Computed values

Calculations on the (11-1) surface of K2Pb2Te3 [C2/c] with r²SCAN+rVV10 yield a surface energy σ of 0.28 J m⁻².
Calculations on MnFe(010) surface [Pmma] with DFT (r2SCAN) yield a surface energy σ of 1.89 J m⁻².